First-principles data

At the LDA level, GaNb2P (#166) (remark: doubtful: it includes the strain energy of another functional's geometry) shows a formation enthalpy of -0.5 eV/atom.
According to PBEsol, Au4LiY (#160) has an average DOS within approximately ±0.2 eV of the Fermi level of 0.475 states/eV per atom, a polycrystalline shear modulus in the Voigt-Reuss-Hill approximation of 35.02 GPa, a VRH-averaged elastic modulus E of 95.56 GPa, a C11 of 173.5 GPa, a C12 of 108.0 GPa and a C13 of 83.16 GPa.
According to r2SCAN, Al5InAs6 (#21) (remark: without LO-TO splitting) has a maximum zone-center phonon frequency (no LO-TO splitting) of 385 cm⁻¹.
At the r2SCAN-L level, IrV2C (#160) shows a volume of 12 Å³/atom.
According to r2SCAN, SrCa2Zn2 (Cmmm) has a volume of 32 Å³/atom.
At the r2SCAN level, LiCsTeBrCl5 (#1) shows a mean separation ⟨d⟩ between bromine and its 2 closest neighbors of 2.816 Å.
At the r2SCAN level, Sn2Rh (#140) shows a maximum phonon frequency at Γ (simulation cell) of 228.3 cm⁻¹.
At the BEEF-vdW level, AlInSe2 (Cm) shows a volume of 24 Å³/atom.
At the r2SCAN level, AuZr (#129) shows a theoretical density of 12.01 g cm⁻³, an avg. NN distance rNN of 2.873 Å, a lattice parameter along the a axis of 3.542 Å, a c-axis length of 6.351 Å and an average Zr-site bond length (14 nearest neighbors) of 3.188 Å.
At the DSH level, B2PAs (#115) (at a pressure of 12 GPa) shows a calculated smallest direct gap of 1.924 eV.
At the r2SCAN level, Fe2P-type Pd2Ge (-3% biaxial (0001) strain at constant perpendicular cell length) shows an average DOS within approximately ±0.2 eV of the Fermi level of 0.194 states/eV per atom, a strain energy of 35.47 meV per atom and a ⟨σ∥⟩ (tension positive) of -13.56 GPa.
According to HISS+SOC, Zr2CO (P4/mmm) (remark: doubtful: the cell and its end members may not have kept one structure) has a mixing energy relative to ZrC and ZrO in the Fm-3m structure of -172.2 meV per atom.
At the HSE06 level, In4GaP5 (I-4) (-4.5% uniaxial strain along [100], other dimensions held) (remark: without LO-TO splitting) shows a maximum zone-center phonon frequency (no LO-TO splitting) of 382 cm⁻¹.
According to PBEsol+DMFT, GaFeMn2 (#216) has a largest local d moment surviving at long times in the paramagnet of 2.432 μB and a max. instantaneous d moment of 2.879 μB.
At the PBE0-1/3+SOC level, Pt2Ge2TeS (#4) (at a pressure of 5 GPa) shows a calculated smallest direct gap of 2.191 eV.
According to HISS, GaAl2InAs2Sb2 (#6) has a calculated smallest direct gap of 1.000 eV.
At the PBEsol+SOC level, tetragonal Heusler SnRh2Fe (remark: not the ground state) shows an average DOS within approximately ±0.4 eV of the Fermi level of 1.259 states/eV per atom, a largest local magnetic moment (spin contribution) of 3.057 μB and a largest absolute orbital contribution to an atom's magnetic moment of 0.129 μB.
According to optB88-vdW, CuLi2RbS2 (#139) has a lowest zone-centre optic mode frequency (negative when imaginary) of -33.65 cm⁻¹.
At the r2SCAN level, Cu2LaSrP2 (#164) shows a ρph(300 K) in the ab plane of 43.68 μΩ·cm, a phonon-induced electrical resistivity in the c direction at 300 K of 929.6 μΩ·cm, a λe-ph of 0.368 and a 300 K electron mean free path of 4.957 nm.
According to vdW-DF3-opt1, SnHgCu2Se2STe (#8) has an average DOS within approximately ±0.4 eV of the Fermi level of 0.170 states/eV per atom.
At the r2SCAN level, MoW2GeC4 (#156) (+1% biaxial (11-20) strain at constant perpendicular cell length) shows an average DOS within approximately ±0.2 eV of the Fermi level of 0.492 states/eV per atom, a strain energy of 4.117 meV per atom and a ⟨σ∥⟩ (tension positive) of 5.098 GPa.
According to r2SCAN+rVV10, PtSn2Te6 (#164) (remark: doubtful) has an average DOS within approximately ±0.2 eV of the Fermi level of 0.304 states/eV per atom.
At the HSE06 level, HfTaSe2Te2 (P-3m1) shows an average DOS within approximately ±0.2 eV of the Fermi level of 0.386 states/eV per atom.
At the PET-OMAD-S (machine-learned potential) level, Al6N5P (#157) (+2.4% biaxial strain parallel to (0001)) shows a strain energy of 15.17 meV per atom and a ⟨σ∥⟩ (tension positive) of 8.429 GPa.
According to r2SCAN, hexagonal titanium diboride has a lattice parameter along the a axis of 3.027 Å, a c-axis length of 3.229 Å, a theoretical density of 4.504 g cm⁻³, an avg. NN distance rNN of 1.958 Å and a mean separation ⟨d⟩ between titanium and its 12 closest neighbors of 2.379 Å. In experiments on TiB2 (P6/mmm), a = 3.03, c = 3.22 Å (hexagonal) and the density is 4.5 g/cm³ (pore-free).
According to SCAN, HfBi2MgO6 (#146) (remark: doubtful: it includes the strain energy of another functional's geometry) has a formation enthalpy of -2.3 eV/atom.
According to HSE06+BSE, CaSrF4 (#123) (SL with (m, n) = (1, 1)) has a RI at 589 nm (incl. excitons) of 1.571.
At the r2SCAN level, ZnAuZrMg (#216) shows a theoretical density of 8.667 g cm⁻³, an avg. NN distance rNN of 2.865 Å, a lattice parameter along the a axis of 6.616 Å and an average Zn-site bond length (8 nearest neighbors) of 2.865 Å.
According to PET-OMat-S (machine-learned potential), ZnMg3S2Te2 (#160) has a C44 of 11.00 GPa, a ν_VRH of 0.341, a longitudinal sound speed in the polycrystalline material of 4.291 km s⁻¹, a speed of sound (shear waves, polycrystal) of 2.110 km s⁻¹ and a Debye temperature from elastic constants of 234.0 K.
According to HSE12, Ti4C3 (#160) (at the lattice parameters of Mo4C3) has a calculated E_gap of 0.0 eV.
According to PET-MAD-S 1.6 (machine-learned potential), Al2GaScN4 (#99) (at a pressure of 6 GPa) has a volume of 9 Å³/atom.
According to r2SCAN+rVV10, Tl3Ca3SeS2Cl3 (#8) has a shortest bond length from Se to its first coordination sphere of 2.910 Å and a first-shell Se bond distance (max.) of 3.041 Å.